GGA-PBEsol gives Cu25As2Se10 (P1, No. 1) a crystallographic density D_x of 7.22 g/cc, an E_compound − E_competing phases of 45 meV/atom and a DOS(E_F) of 0.21 per eV per atom.
r²SCAN gives NbGa2Al intermetallic (I-4m2, No. 119) a crystallographic density D_x of 6.87 g/cc, an E_compound − E_competing phases of -16 meV/atom, a cohesion energy of 4.35 eV/atom and a DOS(E_F) of 0.12 per eV per atom.
r²SCAN predicts that Gd2V2O2Se3 (R-3m, No. 166) has a crystallographic density D_x of 6.87 g/cc, an E_compound − E_competing phases of 40 meV/atom and a cohesion energy of 5.69 eV/atom.
r2SCAN+U gives W7PoO24 (P1, No. 1) a crystallographic density D_x of 7.39 g/cc and an E_compound − E_competing phases of 47 meV/atom.
r2SCAN+U gives Cu3GeTa3O11 (R-3c, No. 167) a crystallographic density D_x of 8.14 g/cc.
r²SCAN gives sodium disilicate (Na2Si2O5) (P21/c, No. 14) a crystallographic density D_x of 2.49 g/cc, an E_compound − E_competing phases of 6 meV/atom and a cohesion energy of 5.58 eV/atom. In experiments on it, the density is 2.48 g/cm³ (natrosilite (β), measured specific gravity).
r²SCAN predicts that NaCl-type protactinium monocarbide has a crystallographic density D_x of 12.27 g/cc, an E_compound − E_competing phases of -52 meV/atom, a cohesion energy of 7.57 eV/atom and a DOS(E_F) of 0.77 per eV per atom.
r²SCAN gives the lanthanum selenide La17Se24 (I-4, No. 82) a crystallographic density D_x of 6.24 g/cc, an E_compound − E_competing phases of 14 meV/atom, a cohesion energy of 5.43 eV/atom and a DOS(E_F) of 0.67 per eV per atom.
r2SCAN+U gives TiSi5O12 (P2, No. 3) a crystallographic density D_x of 2.60 g/cc.
r2SCANh gives Cu14MgHg6In13BS35 (P1, No. 1) a crystallographic density D_x of 5.19 g/cc and an E_compound − E_competing phases of 28 meV/atom.
r2SCAN+U+rVV10 gives vanadium pentoxide (V2O5) (P4/nmm, No. 129) a crystallographic density D_x of 3.48 g/cc and an E_compound − E_competing phases of 35 meV/atom. As measured, V2O5 (Pmmn) has a density of 3.4 g/cm³ (given as relative density).
r²SCAN gives W2Mo2C3 (P63/mmc) a crystallographic density D_x of 12.51 g/cc, an E_compound − E_competing phases of 92 meV/atom, a cohesion energy of 7.21 eV/atom and a DOS(E_F) of 0.29 per eV per atom.
r²SCAN gives the niobium gold carbide Nb2Au2C (P-3m1, No. 164) a crystallographic density D_x of 12.51 g/cc, an E_compound − E_competing phases of -6 meV/atom, a cohesion energy of 5.83 eV/atom and a DOS(E_F) of 0.57 per eV per atom.
r²SCAN predicts that MgZnPN3 (Cc, No. 9) has a crystallographic density D_x of 4.24 g/cc, an E_compound − E_competing phases of -1 meV/atom and a cohesion energy of 4.32 eV/atom.
r²SCAN predicts that the calcium hafnium oxide CaHf7O15 (P1, No. 1) has a crystallographic density D_x of 9.46 g/cc, an E_compound − E_competing phases of 58 meV/atom and a cohesion energy of 7.59 eV/atom.
r²SCAN predicts that NiAu2Pb3Bi3 intermetallic (P-62m, No. 189) has a crystallographic density D_x of 12.44 g/cc, a cohesion energy of 2.97 eV/atom and a DOS(E_F) of 0.438 per eV per atom.